DFT (r2SCAN) gives the (101) face of B3 Ni4 Pt1 (I4/mcm, #140) (spin-restricted) a surface energy of 1.58 J/m².
DFT (LDA) predicts that B2 Mo2 Ru1 (P4/mbm, #127) has a bulk modulus of 344 GPa.
DFT (r2SCAN) gives Y2NiSi3 (P6/mmm) a calculated band gap of 0.00 eV.
DFT (r2SCAN) gives As1 S3 Sc6 (P2$_1$/m, #11) an elongation of the equilibrium shape of 1, a flatness of the equilibrium shape of 1.01, a share of the equilibrium shape on its main form of face of 20 %, a mean surface energy of the equilibrium shape of 1.01 J/m², a formation energy of a 5 nm particle of -1.408 eV per atom and a sphericity of the equilibrium shape of 0.92.
hybrid DFT (HSE06) predicts that Ru1 Si1 Sr1 (P2$_1$3, #198) has a calculated band gap of 0.00 eV.
DFT (r2SCAN) gives the (11$\bar{2}$2) face of C1 Ga3 Ta2 Zr3 (P6$_3$/mcm, #193) a work function of 3.79 eV.
DFT (r2SCAN) predicts that TiO$_2$ (titania) (Pbcn, #60) has a shear modulus of 108 GPa and a Young's modulus of 279 GPa. When TiO2 (phase not stated) is measured, the shear modulus is 110 GPa (typical, dense ceramic) and the Young's modulus is 283 GPa (298 K, isotropic average from single-crystal elastic constants).
DFT (r2SCAN) gives Ba5 O14 Ta4 (C2/m, #12) a volume of 15.1 Å³ per atom.
hybrid DFT (HSE06) gives tetragonal calcium tungsten oxide a formation energy of -2.67 eV per atom. Measurements on it find a formation enthalpy of -1645.2 kJ/mol (single crystal, 298 K).
hybrid DFT (HSE06) gives Nd1 S6 Y3 (P2$_1$/m, #11) (remark: 4f levels left out) a calculated least direct gap of 1.40 eV and a calculated band gap with spin-orbit coupling of 1.39 eV.
DFT (r2SCAN) gives NbMo6S8 (P-1) (remark: the magnetic order is undecided) a largest atomic moment of 0.49 μB, a magnetisation of 0.04 T, a size of the spin polarisation at Fermi level of 97 % and a lead of parallel spins over the best other order of 0.0 meV per magnetic atom.
DFT (r2SCAN) predicts that the (010) face of In2 La1 Pt1 (Cmcm, #63) has a work function of 3.07 eV.
DFT (PBEsol) gives CsTi4Mo6In4 (P4/mmm) a volume of 21.6 Å³ per atom.
r2SCAN+U gives Cu2 Mo4 O16 Sr3 (P$\bar{4}$, #81) a volume of 14.1 Å³ per atom.
r2SCAN+rVV10 gives Li1 N3 Na2 Sn3 (P31m, #157) a density of 4.96 g/cm³, an energy above competing phases of 24 meV/atom and a cohesive energy of 3.43 eV/atom.
r2SCAN+rVV10 gives SrBi2O4 (P42/mbc) a volume of 21.4 Å³ per atom.